crystal, method, result
NiB(010) (Cmcm) on K₂Pt(110) (Fm-3m), r2SCAN+rVV10, shortest interfacial contact distance 2.05 angstrom; potential step due to the interface dipole 2.92 eV
LiYF₄(112)/Au(001) interface, r2SCAN+rVV10, vertical distance across the interface 2.34 angstrom
Cu₂SiSe₃(010) (Cc) on BP(110) (F-43m), r2SCAN+rVV10, work of separation 1.37 J/m2; shortest interfacial contact distance 2.03 angstrom; potential step due to the interface dipole -0.35 eV
monolayer WSe2 on Rh(111), r2SCAN+rVV10, energy per unit area to separate the interface into unrelaxed slabs 1.304 J/m2; out-of-plane spacing between the 2D layer and the electrode 2.381 angstrom; work function Φ of the contact 5.186 eV; vacuum level with the sheet relative to that without it -0.769 eV